Calculated properties

Task: estimate the r²SCAN+D3(BJ)-ATM result for the (11-20) surface of Li2Nb2Se3S [P3m1] (5.2 Å film).
Answer: surface energy γ 1.27 J/m^2

Task: estimate the PBEsol+D3 result for a neutral Ga vacancy (site 5 of 8) in a sheet of Ga4Te2SeS (32-atom cell) (remark: doubtful).
Answer: electron affinity 5.21 eV

Task: estimate the TASK result for orthorhombic InGaO₃ [Cmc2₁, orthorhombic].
Answer: absorption edge at α = 10 μm⁻¹ 4.679 eV, power reflection coefficient at 589 nm 8.525 %, real refractive index (589 nm) 1.825, optical extinction coefficient at a wavelength of 589 nm 0.000, real refractive index (193 nm) 1.969 and optical extinction coefficient at a wavelength of 193 nm 0.343

Q: What does HISS+SOC give for the (100) surface of orthorhombic CsLi₂Sb [Pmmn, orthorhombic] (19.1 Å film)?
A: The theoretical energy band gap is 1.61 eV.

Task: estimate the r²SCAN+SOC result for Sb replacing Sc in tetragonal ScZrS [P4/nmm, tetragonal] (1 in 8).
Answer: density of electronic states g(E) within roughly 0.4 eV on either side of the Fermi level 0.625 states/eV per atom

Q: What does DFT (r2SCAN) give for Sn replacing In in monoclinic Ag₂InSe₂S [Cc, monoclinic] (1 in 6)?
A: The density of electronic states g(E) within roughly 0.4 eV on either side of the Fermi level is 0.478 states/eV per atom.

Q: What does AM05 give for trigonal NbMn₈Ru₃ [P3m1, trigonal]?
A: The density of electronic states g(E) within roughly 0.4 eV on either side of the Fermi level is 1.166 states/eV per atom.

Q: What does WC give for Zn replacing Cu in monoclinic ScCuSnS₃ [P2₁/m, monoclinic] (1 in 6) (remark: doubtful: it includes the strain energy of another functional's geometry)?
A: The ΔE_sub is 0.41 eV.

Q: What does MACE-MPA-0 (machine-learned potential) give for VRuNiGa [I-4m2]?
A: The lowest zone-centre optic mode frequency (negative when imaginary) is 135.9 cm^-1.

Q: What does CHGNet 0.3.0 (machine-learned potential) give for triclinic Zr₆Ni₂Si₅Ge [P1, triclinic] (close pair)?
A: The binding energy Eb of the defect pair (negative for attraction) is -0.048 eV.

Task: estimate the DFT (PBEsol) result for a (101) surface slab of MoSi₂ (about 12 Å thick, with Ge for the outermost Si).
Answer: density of electronic states g(E) within roughly 0.2 eV on either side of the Fermi level 0.490 states/eV per atom

Q: What does r²SCAN+rVV10 give for Fe2Ga2S5 [P63/mmc] (remark: not the ground state)?
A: The average volume per atom is 18.8 Å³ per atom.

Q: What does r²SCAN+D3(BJ) give for a two-dimensional (2D) nanosheet of triclinic As₂OS₂ [P1, triclinic] (1 layer)?
A: The formation enthalpy is -0.45 eV atom⁻¹.

Task: estimate the DFT (r2SCAN) result for Sc3Ti3Zn7 [R3m] (remark: doubtful).
Answer: mixing energy relative to Sc₆Zn₇ and Ti₆Zn₇ in the R3̄m structure 33.34 meV atom⁻¹

Task: estimate the DFT (r2SCAN) result for the (112̄0) surface of rhombohedral SrCaPtAl [R3m, rhombohedral] (6.5 Å film).
Answer: E_vac − EF 2.97 eV

Task: estimate the WC result for the (010) surface of orthorhombic Co₅NiGa₆ [Cmmm, orthorhombic] (18.1 Å film).
Answer: theoretical energy band gap 0.00 eV